First-principles data

Crystal, Space group, System, Functional, Remark, Result, lab value
Nb2Ir2GaBi, I-42d, -, HSE12s, -, calculated smallest direct gap 1.124 eV; hole mass (harmonic mean over directions) 0.550 m_e; shear modulus (Hill average) 77.65 GPa; Young's modulus (Hill average) 205.0 GPa; elastic constant C11 282.5 GPa; elastic constant C12 146.5 GPa, -
chalcopyrite CuAlTe2, -, biaxially strained by +1.5% in the (001) plane, PBEsol, -, calculated smallest direct gap 1.047 eV, "unstrained CuAlTe2 (chalcopyrite, I-42d): band gap 2.06 eV (300 K)"
NaAg3HfTe4, "P-43m, No. 215", +0.8% uniaxial deformation along [001], HSE06, -, "calculated smallest direct gap 2.978 eV; hole mass (harmonic mean over directions) 0.516 m_e; energy relative to the unstrained cell 0.153 meV/atom; uniaxial stress, positive in tension 0.215 GPa", -
C18H12Br4, "P-1, No. 2", at 6 GPa, DSH, "doubtful: the k-mesh, or the interpolation on it, may be too coarse", calculated smallest direct gap 2.035 eV, -
Mg3Zn3Se5Te, "P3m1, No. 156", -, PBEsol, -, calculated smallest direct gap 0.880 eV, -
Ba3SnHf2O9, P4/mmm, at 1.5 GPa, LDA, -, calculated smallest direct gap 2.761 eV, -
Nb3VO10, "Pm, No. 6", -, HISS, -, calculated smallest direct gap 4.188 eV; hole mass (harmonic mean over directions) 1.981 m_e, -
XeC2O4F2, "C2/m, No. 12", -, RS-DDH, -, calculated smallest direct gap 7.402 eV, -
HgAlSbSe, "R3m, No. 160", -, HSE06, -, calculated smallest direct gap 0.534 eV; hole mass (harmonic mean over directions) 0.161 m_e, -
FrKAlAgCl6, "F-43m, No. 216", -, RS-DDH, -, calculated smallest direct gap 4.909 eV; median energy of the optical transitions 12.38 eV, -
K4NaLiB2P4, "Cm, No. 8", -, r2SCANh, -, calculated smallest direct gap 2.785 eV; median energy of the optical transitions 5.243 eV, -
Cs2KYBr6, "Fm-3m, No. 225", "under biaxial strain of +3.6% in the (001) plane, other dimensions fixed", B3PW91, -, calculated smallest direct gap 5.747 eV, -